orthorhombic AlInN$_{2}$(010) [wurtzite (10-10)] covered by rock-salt NdSb(100) by r²SCAN+rVV10 -> shortest distance across the interface 2.17 Å, potential step due to the interface dipole -0.21 eV
largely disordered AlPb on top of amorphous ZrO$_{2}$, with 2 interfacial O atoms per nm² by r2SCAN (remark: a learned potential made the glass) -> work function of the separated electrode 4.423 eV, work of separation W$_{sep}$ without relaxation 1.705 J/m^2
P-3m1 ZrSe2(0001) on P42/mnm CoF2(100) by r²SCAN+rVV10 -> interface separation energy 0.26 J/m^2, shortest distance across the interface 3.07 Å, potential step due to the interface dipole -0.23 eV
Cmcm Hf3AlN(001) on P-4m2 InGaAs2(112) [zincblende (110)] by r²SCAN+rVV10 (remark: this method failed a lab check: work of separation) -> interface separation energy 2.07 J/m^2
Pnma Co2Si(100) on Cmcm Pd3S(001) by r²SCAN+rVV10 -> interface separation energy 3.54 J/m^2, shortest distance across the interface 2.24 Å
C2/c Y2MoO6(010) on P21/c LaTaO4(100) by r²SCAN+rVV10 -> interface separation energy 1.21 J/m^2, shortest distance across the interface 2.27 Å, potential step due to the interface dipole 1.05 eV
cubic ZnSe(110) covered by trigonal Ni$_{2}$In$_{3}$(10$\bar{1}$0) by r²SCAN+rVV10 -> shortest distance across the interface 2.34 Å, potential step due to the interface dipole -0.49 eV
TiIr$_{3}$/AlGaAs$_{2}$(001) Schottky contact by r2SCAN -> interfacial energy γ 0.77 J/m^2
tetragonal AuI(001) covered by orthorhombic TiGe$_{2}$(010) by r²SCAN+rVV10 (remark: this method failed a lab check: work of separation) -> interface separation energy 0.31 J/m^2
largely disordered Sc on amorphous ZrO2 with 7 O/nm² between them by r2SCAN (remark: a learned potential made the glass) -> work function of the separated electrode 3.205 eV
tetragonal BaTe$_{3}$(100) covered by cubic TbHg(111) by r²SCAN+rVV10 (remark: this method failed a lab check: work of separation) -> interface separation energy 3.05 J/m^2
tetragonal SrWO$_{4}$(101) covered by hexagonal Zr(0001) by r²SCAN+rVV10 -> shortest distance across the interface 2.05 Å, potential step due to the interface dipole 2.81 eV
La$_{2}$Ni$_{3}$/AlN(0001) Schottky contact by r2SCAN -> interfacial energy γ 1.21 J/m^2
Ir(001) on InTaO$_{4}$(010) by r²SCAN+rVV10 with HSE06 band edges -> Schottky barrier to the conduction band 2.00 eV
interface between amorphous Mg$_{0.7}$Hf$_{0.3}$O$_{1.3}$ and single-layer WS$_{2}$ by r²SCAN with hybrid band edges (remark: a learned potential made the glass; this method failed its lab check) -> conduction band offset of Mg$_{0.7}$Hf$_{0.3}$O$_{1.3}$ with respect to WS$_{2}$ 2.588 eV, valence band offset of WS$_{2}$ with respect to Mg$_{0.7}$Hf$_{0.3}$O$_{1.3}$ 1.318 eV
Ru2Si on Si(110), with segregated N by r²SCAN with HSE06 band edges (remark: this method failed its lab check) -> Schottky barrier to the conduction band 0.71 eV, Schottky barrier to the valence band 0.40 eV